Computed values

Calculations on the etch step (*Ge)(*GeH)GeF2 + HF(g) + H2O(g) → (*GeH)GeF3 + *GeH + H2O(g) (HF breaking the Ge-Ge back bond, with H2O as the proton's relay; once the site has reacted with 1 HF) on Ge(110), with one H on each top Ge atom (1.36 nm² cell) with HSE06-D3(BJ)//r²SCAN+rVV10 with a ωB97M-V cluster correction (remark: not checked against measurements; other bonds change too) yield a reaction energy from separated reactants to separated products of 0.78 eV and a final-state energy relative to the separated reactants (products still adsorbed) of 0.44 eV. Calculations on the reaction SiBr2Cl* → SiBrCl* + Br* on Sc/Si-terminated ScSi(010) (axes c < a < b) with r²SCAN+rVV10//rev-vdW-DF2 (remark: not checked against measurements) yield a reaction energy at infinite separation of the adsorbed species of -1.34 eV. Calculations on CH3O(ads) → HCHO(ads) + H(ads) on Al-terminated NiAl(100) with RPBE//rev-vdW-DF2 (remark: not checked against measurements) yield a reaction energy at infinite separation of the adsorbed species of 0.07 eV. With RPBE//rev-vdW-DF2, we obtain for the loss of the CH3C(O)CHC(CH2)O ligand from Ni(CH3C(O)CHC(CH2)O)* to give Ni* + CH3C(O)CHC(CH2)O* on the Al termination of Ni2Al3(10-11) (remark: this method puts whole depositions too far uphill) a reaction energy at infinite separation of the adsorbed species of -0.67 eV. With r²SCAN+rVV10, we obtain for the reaction Zr-O + NH3 → Zr-NH2 + H-O of one molecule with one Zr-O bond in vitreous ZrSiO4 (single site chosen for a low-energy TS and product: bond length 1.93 Å, Zr under attack bound to 7 O, departing O bound to 2 Zr with a bond angle of 116°) (remark: this method missed its lab check on reaction energies; a learned potential made the glass; other bonds change too; the search is unsure in glasses with a metal; the attacked bond doesn't fully break) a Δ_rE relative to the infinitely separated molecule and glass, negative if exoergic of -0.77 eV. Calculations on the reaction Si-H + H2S → Si-SH + H2 of one molecule with one Si-H bond in amorphous SiC:H with a hydrogen content of 42 at.% (simulation cell Si40C44H60) (r(Si–H) = 1.49 Å, one bond selected for low E_TS, attacked Si CN = 1 (H) + 3 (C), leaving H CN = 1 (Si)) with PBE0-D3(BJ) on r²SCAN+rVV10 geometries (remark: the same calculation in r2SCAN+rVV10 missed its lab check on reaction energies; the glass is a bond-switching model) yield a reaction energy (relative to the gas-phase molecule and pristine glass, by-product in the gas phase, negative if exothermic) of -0.46 eV. Calculations on the reaction TiCpCl* → TiCl* + (Cp)* on Si/Ti-terminated C54-TiSi2(131) (axes a < b < c) with rev-vdW-DF2 (remark: this method puts whole depositions too far uphill) yield a reaction energy at infinite separation of the adsorbed species of 0.82 eV. Calculations on the reaction PtF6* + B* → PtF5* + BF* on Pt(111) with rev-vdW-DF2 (remark: this method puts whole depositions too far uphill) yield a reaction energy at infinite separation of the adsorbed species of -2.98 eV. Calculations on the reaction NH2N(CH3)2(g) → NH2* + N(CH3)2* (dissociative adsorption; NH2 goes to the N rest atom and N(CH3)2 to the Al adatom) at an adatom and the nearest rest atom (bare Al and bare N) on AlN(000-1)-(2×2)-Al_ad, clean surface (lateral cell area of 1.00 nm²) with RPBE//r²SCAN+rVV10 (remark: not checked against measurements; a state may be no true minimum) yield a ΔE_rxn from the separated reactants to the product of -1.84 eV. Calculations on CHC(O)CO* dissociation to CHC(C)O* + O* at the (100) surface of iridium with r²SCAN+rVV10//rev-vdW-DF2 (remark: not checked against measurements) yield a reaction energy at infinite separation of the adsorbed species of -0.07 eV. Calculations on the etch step *Ru + *Cl → RuCl(g) (the Ru is an adatom, and takes Cl from the terrace) on RuAl(110) with 1.0 Cl per nm² on its terrace (1.00 nm² cell) with RPBE//r²SCAN+rVV10 (remark: not checked against measurements; its electronic state is in doubt; r2SCAN+rVV10's magnetism here may be an artefact; the open-shell product is less sure) yield a ΔE to the separated products of 4.12 eV and an E_des(product) of 4.65 eV. Calculations on the reaction O-H* + InMe3 → O-InMe2* + CH4 (first ligand exchange) on hydroxylated HfO2(-111) (monoclinic) with 2.3 terminal OH, 2.3 bridging OH and 2.3 H2O per square nanometre (lateral cell area of 1.31 nm²) with rev-vdW-DF2//r²SCAN+rVV10 (remark: not checked against measurements) yield a reaction energy from separated reactants to separated products of -1.97 eV, a reaction energy excluding product desorption (separated reactants to adsorbed products) of -2.13 eV and an energy required to desorb the gaseous product of 0.16 eV. With r²SCAN+rVV10//rev-vdW-DF2, we obtain for the HCHO* → HCO* + H* step on the (0001) facet of Ru precovered with 0.6 p-cymene per nm² (1.59 nm² cell, cymene: p-cymene) (remark: not checked against measurements; an adsorbed state may be short-lived) a reaction energy at infinite separation of the adsorbed species of -0.31 eV. With rev-vdW-DF2//r²SCAN+rVV10, we obtain for the reaction O-H* + O-GaEt2* → (O)2GaEt* + C2H6 (later ligand exchange; following O-H* + GaEt3 → O-GaEt2* + C2H6; the grafted Ga is bonded to one O and one OH of the surface) on hydroxylated rutile-phase SnO2(110) bearing 4.7 terminal and 4.7 bridging OH groups per nm² (lateral cell area of 1.29 nm²) (remark: not checked against measurements; sensitive to the slab's thickness) a reaction energy including product desorption, at the best site found of 0.12 eV. With rev-vdW-DF2, we obtain for the reaction Mo(CO)6* → Mo(CO)5* + CO* on Mo/Si-terminated tetragonal MoSi2(110) (remark: this method puts whole depositions too far uphill; a pose with a barely broken bond is lower) a reaction energy at infinite separation of the adsorbed species of -2.52 eV. With rev-vdW-DF2 on r²SCAN+rVV10 geometries, we obtain for the reaction Si-Si + H2S → Si-SH + H-Si of one molecule with one Si-Si bond in silicon (amorphous, hydrogenated, 10 at.% H, cell formula H12Si108) (cleaving one typical 2.41 Å bond, attacked Si 4-fold and leaving Si 4-fold coordinated by Si, angles to the bond at the leaving atom 90°, 107° and 118°) (remark: the same calculation in r2SCAN+rVV10 missed its lab check on reaction energies; a learned potential made the glass; some cells of the glass have a lower form) a Δ_rE relative to the infinitely separated molecule and glass, negative if exoergic of -0.35 eV. Calculations on the etch step *Ga + *NH + HF(g) + NH3(g) → *Ga-F + *NH-H + NH3(g) (HF splitting its H-F bond over Ga and NH, with NH3 as the proton's relay) on GaN(10-10), with one NH2 on each top Ga and one H on each top N (0.99 nm² cell) with r²SCAN+rVV10 (remark: not checked against measurements; other bonds change too) yield a reaction energy from separated reactants to separated products of -0.16 eV, a final-state energy relative to the separated reactants (products still adsorbed) of -0.94 eV and an E_des of the gaseous product of 0.78 eV. Calculations on Hacac(ads) → acac(ads) + H(ads) on CoSi2(110) with mixed Co/Si termination (Hacac: acetylacetone (enol), acac: acetylacetonate) with optB88-vdW//rev-vdW-DF2 (remark: not checked against measurements) yield a reaction energy at infinite separation of the adsorbed species of -0.46 eV. With optB88-vdW//rev-vdW-DF2, we obtain for the reaction NH3* → NH2* + H* on Si-terminated Mo5Si3(110) (remark: not checked against measurements) a reaction energy at infinite separation of the adsorbed species of -0.87 eV. Calculations on CH3OH* → CH2OH* + H* on the Al-terminated D0₂₃ ZrAl3(110) surface with r²SCAN+rVV10//rev-vdW-DF2 (remark: not checked against measurements) yield a reaction energy at infinite separation of the adsorbed species of -0.13 eV. With r²SCAN+rVV10, we obtain for the etch step (*Ge)GeCl3 + *Si-Cl → *Ge-*Si + GeCl4(g), where the two that stay were already bonded before the step (GeCl4 leaving, with a neighbour's Cl; once the site has reacted with 2 HCl) on Si0.5Ge0.5(100)-2×1 with one Cl saturating the dangling bond of each dimer atom (reactant geometry at the Ge center: r(Ge-Cl) = 2.15, 2.15, 2.16 Å, r(Ge-Ge) = 2.49 Å, the 2.49 Å bond dissociates, in-plane cell area 1.22 nm²) (remark: this method missed its lab check on desorption; includes the strain of a crowded layer; may include the relief of strain in an etched pit; one random arrangement of the alloy) an energy change on reaction to the separated products of 1.96 eV. With r²SCAN+rVV10//rev-vdW-DF2, we obtain for the dissociation of adsorbed AlH(CH3)2 into adsorbed Al(CH3)2 and H on CH3-precovered Al/Sc-terminated Al3Sc(111) (8.6 CH3/nm²) (lateral cell area: 1.16 nm²) (remark: this method puts whole depositions too far uphill) a reaction energy at infinite separation of the adsorbed species of -0.04 eV. With r²SCAN+rVV10//rev-vdW-DF2, we obtain for the reaction BCl2* → BCl* + Cl* on Rh(100) (remark: not checked against measurements) a reaction energy at infinite separation of the adsorbed species of -1.39 eV. Calculations on the reaction C2H5* + H* → C2H6(g) (recombinative desorption) at two bonded surface atoms (Ga-C2H5 and As-H) on otherwise unpassivated GaAs(110) surface (lateral cell area of 1.35 nm²) with ωB97M-V//r²SCAN+rVV10 (remark: not checked against measurements) yield an E_rxn to fully separated products of -0.07 eV, a ΔE(ads. products), pre-desorption reaction energy of -0.38 eV and an energy required to desorb the gaseous product of 0.31 eV.